DFT results

r²SCAN+rVV10 run on NiMnO2F2 (space group No. 65) (remark: not the ground state) finished: density of states within about 0.2 eV of the Fermi level = 0.548 states/eV per atom, spin polarisation near the Fermi level = 98.89 %, largest spin moment on one atom = 3.317 μB
WC run on W3VMn8 (space group No. 156) finished: density of states within about 0.4 eV of the Fermi level = 1.349 states/eV per atom
rVV10 run on CaInI3 (space group No. 11) finished: lowest optical phonon at the zone centre (negative if imaginary) = 30.34 cm⁻¹
r²SCAN+D3(BJ) run on C6H14N4O4Se2 (space group No. 2) finished: density = 1.911 g/cm³, mean distance to the nearest neighbour = 1.158 Å, lattice constant a = 6.010 Å, lattice constant b = 7.457 Å, lattice constant c = 8.504 Å, mean distance from the Se site to its first shell of neighbours = 1.867 Å
DFT (r2SCAN) run on Mg3ZnS2Se2 (space group No. 156), lattice parameters set to Cd3ZnS2Se2 values finished: calculated band gap = 2.35 eV
AK13 run on K2BaIrO4 (space group No. 119) (remark: doubtful) finished: electron effective mass = 5.80 electron masses
HSE06+D3(BJ) run on C10H10F6IN2P (space group No. 12) finished: calculated smallest direct gap = 4.700 eV
rVV10 run on C10H8Br2Cl2N2Pd (space group No. 2), at 1 gigapascals (remark: doubtful) finished: hole mass (harmonic mean over directions) = 3.127 m_e
PET-OMAD-S (machine-learned potential) run on Al2B2N3As (space group No. 160) finished: shear modulus (Hill average) = 44.74 GPa, Young's modulus (Hill average) = 124.3 GPa, elastic constant C11 = 226.7 GPa, elastic constant C12 = 214.9 GPa, elastic constant C13 = 83.67 GPa, elastic constant C33 = 490.3 GPa
r²SCAN-L run on Al2F3 (space group No. 12) (remark: doubtful: it includes the strain energy of another functional's geometry) finished: formation energy = -2.55 eV per atom
EAM (force field) run on Fe2Co9Pd (space group No. 156), -1% uniaxial deformation along [0001] finished: energy relative to the unstrained cell = 0.892 meV/atom, uniaxial stress, positive in tension = -2.487 GPa
r²SCAN+D3(BJ) run on W4S6TeSe (space group Pm) finished: formation energy = -0.79 eV per atom
DFT (PBEsol) run on MgCo2In (space group No. 123) (remark: without LO-TO splitting) finished: highest zone-center phonon = 324 cm⁻¹
DFT (r2SCAN) run on Pb5Si8C (space group No. 160), lattice parameters set to Sn5Si8C values finished: mean distance to the nearest neighbour = 2.384 Å, mean distance from the Pb site to its first shell of neighbours = 2.625 Å
DFT (r2SCAN) run on NaScS2 (space group No. 194) finished: hole mass (harmonic mean over directions) = 0.537 m_e
DFT (PBEsol) run on Sb3Ga2P2As3 (space group No. 8) finished: mean distance from the Sb site to its 4 nearest neighbours = 2.794 Å
r²SCAN+rVV10 run on C4MnNS5 (space group No. 15), at 1 gigapascals finished: hole mass (harmonic mean over directions) = 1.880 m_e
DFT (PBEsol) run on In4AlP4Sb (space group No. 44) finished: calculated smallest direct gap = 0.274 eV
PET-OMat-S (machine-learned potential) run on V4W (space group R-3m) (remark: without LO-TO splitting) finished: highest zone-center phonon = 242 cm⁻¹
optB88-vdW run on C4H9Cl2F3O3PSeSb (space group No. 14), lattice parameters set to C4H9Cl2F3O3PSSb values finished: electron effective mass = 2.13 electron masses
MACE-MPA-0 (machine-learned potential) run on AgCuIn2S4 (space group Ama2) finished: bulk modulus = 52 GPa
PET-OMat-S (machine-learned potential) run on VWB2 (space group No. 38) finished: bulk modulus = 295 GPa
DFT (PBEsol) run on MnFeCo3Ni3 (space group Amm2) finished: magnetic moment = 1.38 μB per atom
SevenNet-l3i5 (machine-learned potential) run on ordered CdS0.5Te0.5 (space group No. 160), R3m-type order, 25% pairs of dissimilar atoms finished: volume = 31.0 Å³ per atom